compound  symmetry  case  theory  remark  result
bare Si(001)-2×1  -  band of the antisymmetric Ge-H stretch of GeH2 bonded to Ge (mixed with the antisymmetric Ge-H stretch of GeH2 bonded to two Ge; one mode per cell) at the reacting site after the step Ge2H6(g) → Ge2H5* + H* (at the two atoms of one dimer (bare Ge and bare Ge)), simulation cell of 2.4 nm²  r2SCAN+rVV10  not checked against measurements; the product may have lower forms  integrated IR absorption intensity per cell, polarised along the surface normal 61 km/mol
gallium nitride  -  S_{N}-H_{i}, total magnetization (μB): 0 for q = +2, 1 for q = +1  DD-r2SCAN  one charge is never the lowest (negative U); the pair isn't bound at some charges  generalized coordinate change ΔQ, charge states +2/+1 2.56 amu^½ Å; largest shift in atomic position between the relaxed +2 and +1 charge states 0.31 Å
adsorbed Ta monomer on compressively strained Ru(0001) (1.5%, biaxial)  -  -  RPBE  the same calculation in r2SCAN+rVV10 missed its lab check on metal adatoms  adatom binding energy relative to the free atom (negative = bound) -7.106 eV
HfSiO4  I41/amd  N on O's site next to a vacancy of O, charge +3  DFT-r2SCAN  -  mean Bader charge on 2 O atoms at 3.7 Å from the defect centre -1.48 e; mean Bader charge on 2 O atoms at 4.0 Å from the defect centre -1.46 e; QTAIM charge of a single O atom 5.3 Å away from the defect centre -1.60 e
magnesium oxide  -  Hg_{Mg} defect, total magnetization (μB): 0 for q = 0, 1 for q = -1  DD-r2SCAN  such values missed their lab check  vertical emission energy for recombination of a conduction band electron with the defect in charge state 0 0.43 eV; vertical photoionisation energy for electron release from charge state -1 3.11 eV; Eem for hole capture at q = -1 (vertical, if radiative) 5.51 eV; vertical photoionization energy for hole emission from charge state 0 8.19 eV
Mo substituting for Co at the coincidence interface of Si-terminated CoSi2(111) with Ta-terminated WC-type TaN(0001)  -  one impurity atom per 0.86 nm², near-coincidence match of 7:12 surface cells, in-plane rotation 10.9°, misfit accommodated by straining TaN -2.2% and -2.2%  RPBE  the same calculation in r2SCAN missed its lab check; an idealized interface, with no sites tried inside the TaN; the conductor would break within itself first  solute-induced change in the work of separation per solute atom in the Rice-Wang model, solute on the TaN side after fracture (negative = embrittling) 2.07 eV
aluminum nitride  -  Hf_{Al}-Zn_{Al}, charge +1, spin 1/2, about Cs symmetry, nucleus: Al with 4 N at 1.89 to 1.90 Å, 2.89 Å from the atom with the most spin  DFT-HSE06  -  ²⁷Al nuclear quadrupole coupling constant (NQCC) 1.41 MHz; nuclear quadrupole coupling asymmetry η 0.17; net spin within the atom's Voronoi cell -0.003 electrons; site-projected net spin of s character (PAW sphere) 0.001 electrons; spin-up minus spin-down p occupation in the atom's PAW sphere -0.001 electrons; d contribution to the site's PAW-sphere spin magnetisation -0.001 electrons
amorphous indium gallium oxide with an atomic In:Ga ratio of 2:1  -  O atom (bonded to 3 In and 1 Ga; 3.73 Å from the defect) at an O vacancy (charge +2; the missing O was bonded to 1 In and 2 Ga; nearest metals Ga at 2.1 Å, In at 2.2 Å, Ga at 2.6 Å, Ga at 2.8 Å and In at 3.6 Å)  HSE06 on r2SCAN geometries  such values missed their lab check; a learned potential made the glass; includes a lasting rearrangement of the glass  C_Q(¹⁷O) 2.29 MHz
2H-WSe2 (P63/mmc) with Sb on 6.25% of the Se sites (2.0×10²¹ cm⁻³)  -  bulk layered crystal, periodic array of neutral dopants, at the undoped r2SCAN+rVV10 lattice, no spin-orbit coupling  LAK on r2SCAN+rVV10 geometries  not checked against measurements  EV(doped) − EV(undoped) with the host cores aligned 0.133 eV; valence-band-edge spectral weight after doping 95 %; Sb contribution to the valence band maximum 5.9 %; Ev(minority spin) − Ev(majority spin) 0.044 eV; dopant-induced CB edge shift (host-core reference) 0.033 eV; unfolded weight at the conduction band edge Ec 96 %
bare Pd(111) surface  -  ordered monolayer of the amine C10H6F17N (R-NH2 → RNH2*, R = 1H,1H,2H,2H-perfluorodecyl), surface density 3.05 molecules per nm², 1 in each cell  rev-vdW-DF2  r2SCAN+rVV10's magnetism here may be an artefact  number of gauche defects in the tails 0 per cell; ⟨N_bonds⟩ (molecule–surface) 1 per molecule; bond distance between the adsorbate N and the surface Pd 2.15 Å
amorphous SiC:H dielectric whose H atomic fraction is 42% (represented by Si40C44H60)  -  reaction Si-C + HBr → Si-Br + H-C of one molecule with one Si-C bond, one representative 1.92 Å bond, the attacked silicon having 4 C neighbours and the leaving C having 2 H and 2 Si neighbours at 103°, 109° and 120° from the bond, at the transition state  r2SCAN+rVV10  the glass is a bond-switching model; other bonds change too; the highest of 2 saddles; a higher saddle may lie on the way  imaginary frequency ν‡ with the rest of the glass network frozen 123 cm⁻¹; Si–C distance (attacked atom to leaving atom) 2.14 Å; distance from the molecule-derived Br to the attacked Si site 3.45 Å; Br(molecule)–H(transferred) distance 1.84 Å; distance between the leaving C and the transferred H 1.21 Å
amorphous In-Ga oxide (In:Ga = 1:1)  -  O atom (bonded to 1 In and 2 Ga; 3.70 Å from the defect) at interstitial H (charge -1; as H on metal; nearest metals In at 1.8 Å, Ga at 2.9 Å, Ga at 3.0 Å, Ga at 3.2 Å and Ga at 3.3 Å)  DFT-r2SCAN  such values missed their lab check; a learned potential made the glass; usually not the lowest form at this charge  C_Q(¹⁷O) 3.85 MHz; asymmetry parameter of the nuclear quadrupole interaction 0.72